Calculated properties

* Nb2N (P-31m), H trapped at a vacancy of N, the lowest of the inequivalent N sites, H next to 6 Nb: r2SCAN+rVV10 on rescaled r2SCAN geometries (remark: not checked against measurements) interstitial H–vacancy binding energy without zero-point correction (positive = attractive) 0.61 eV, Eb(H–vacancy) for interstitial H (positive = bound, incl. r²SCAN ZPE) 0.60 eV